First-principles data

We ran harmonic transition-state theory on optB88-vdW//rev-vdW-DF2 on CH₃CH(CH₃)OH(ads) → CH₃CH(CH₂)OH(ads) + H(ads) on Ir(111) at a F precoverage of 11.6 nm⁻² (supercell area of 1.03 nm²) (remark: the same calculation in rev-vdW-DF2 missed its lab check on clean surfaces' barriers; any barrier to entering the layer is left out; may be too fast, as any rise to the separated fragments isn't counted) and found that its log₁₀ of the reaction probability per gas-surface collision at 300 °C, without blocking by the layer is 0.0.

We ran harmonic transition-state theory on RPBE//rev-vdW-DF2 on the reaction MoCp(CO)2(NO)* → MoCp(CO)2* + NO* on Mo(110) precovered with 11.4 H per nm² (supercell area of 1.75 nm²) (remark: only an estimate, as no saddle converged; may be too fast, as any rise to the separated fragments isn't counted) and found that its log₁₀ of the reaction probability per gas-surface collision at 300 °C, without blocking by the layer is 0.0.

When the reaction AlH(CH3)F* → AlHF* + CH3* on Al/Ir-terminated IrAl(110) is calculated with harmonic transition-state theory on RPBE//rev-vdW-DF2, the common logarithm of the reaction probability per molecule striking the surface from the gas at 300 °C is 0.0.

We ran harmonic transition-state theory on optB88-vdW//rev-vdW-DF2 on CO₂* dissociation to CO* + O* over O-precovered (7.3 nm⁻²), Si-terminated tetragonal MoSi₂(112) (supercell area of 1.24 nm²) (remark: the same calculation in rev-vdW-DF2 missed its lab check on clean surfaces' barriers; the layer has a lower arrangement that the search missed; the surface itself rearranges; counts from the reactant's rearranged layer; the top may be too high, as its layer is in a higher form than the reactant's; may include a further rebuilding of the surface; any barrier to entering the layer is left out; only an estimate, as no saddle converged) and found that its log₁₀ of the reaction probability per gas-surface collision at 300 °C, without blocking by the layer is 0.0.

When the reaction N2H4* → NH2NH* + H* on Ru(0001) precovered with 0.6 cymene per nm² (1.59 nm² cell, cymene: p-cymene) is calculated with harmonic transition-state theory on optB88-vdW//rev-vdW-DF2 (remark: the same calculation in rev-vdW-DF2 missed its lab check on clean surfaces' barriers; any barrier to entering the layer is left out), the log₁₀ of the reaction probability per gas-surface collision at 300 °C, without blocking by the layer is 0.0.

We ran harmonic transition-state theory on rev-vdW-DF2 on the reaction Al(acac)Cl2* → AlCl2* + acac* on Al-terminated θ-CuAl2(001) (acac: acetylacetonate) (remark: this method missed its lab check on barriers; DFT didn't follow the whole path) and found that its common logarithm of the reaction probability per molecule striking the surface from the gas at 300 °C is 0.0.

When the reaction Rh(EtCp)(cod)* → Rh(cyclo[C(CHCH3)CHCHCHCH])(cod)* + H* on Rh(111) precovered with 1.3 (EtCp) per nm² (1.57 nm² cell, cod: 1,5-cyclooctadiene) is calculated with harmonic transition-state theory on RPBE//rev-vdW-DF2 (remark: any barrier to entering the layer is left out; may be too fast, as any rise to the separated fragments isn't counted), the log₁₀ of the reaction probability per gas-surface collision at 300 °C, without blocking by the layer is -19.2.

We ran harmonic transition-state theory on rev-vdW-DF2 on the reaction NiCp2* → Ni(cyclo[CCHCHCHCH])(Cp)* + H* on Ni/Si-terminated NiSi(111) precovered with 1.3 (Cp) per nm² (supercell area of 1.54 nm²) (remark: this method missed its lab check on clean surfaces' barriers; any barrier to entering the layer is left out; may be too fast, as any rise to the separated fragments isn't counted) and found that its log₁₀ of the reaction probability per gas-surface collision at 300 °C, without blocking by the layer is 0.0.

When CO₂* → CO* + O* on the Si-terminated NbSi₂(101̄2) surface is calculated with harmonic transition-state theory on optB88-vdW//rev-vdW-DF2 (remark: the same calculation in rev-vdW-DF2 missed its lab check on barriers), the common logarithm of the reaction probability per molecule striking the surface from the gas at 300 °C is -0.1.

We ran harmonic transition-state theory on r²SCAN+rVV10//rev-vdW-DF2 on the elementary step WO₂* + * → WO* + O* on tetragonal WSi₂(112) with Si termination (remark: the same calculation in rev-vdW-DF2 missed its lab check on barriers) and found that its common logarithm of the reaction probability per molecule striking the surface from the gas at 300 °C is 0.0.

When the reaction SiH2Cl2* → SiH2Cl* + Cl* on Co/Si-terminated CoSi(100) precovered with 8.5 Cl per nm² (supercell area of 1.17 nm²) is calculated with harmonic transition-state theory on r²SCAN+rVV10//rev-vdW-DF2 (remark: the same calculation in rev-vdW-DF2 missed its lab check on clean surfaces' barriers; the layer rearranges into a higher form than its reference, and a lower one may exist; the slab's lower magnetic state isn't used), the log₁₀ of the reaction probability per gas-surface collision at 300 °C, without blocking by the layer is -24.9.

When dissociation of adsorbed Al(Me-amd)I2 into adsorbed AlI₂ and adsorbed Me-amd on the Al/Co-terminated (110) surface of CoAl (Me-amd: N,N'-dimethylacetamidinate) is calculated with harmonic transition-state theory on r²SCAN+rVV10//rev-vdW-DF2 (remark: the same calculation in rev-vdW-DF2 missed its lab check on barriers; the energy of spin polarization is rev-vdW-DF2's; close to its periodic image, so may depend on the cell's size; only an estimate, as no saddle converged; the slab's lower magnetic state isn't used; further bonds break past the saddle), the common logarithm of the reaction probability per molecule striking the surface from the gas at 300 °C is 0.0.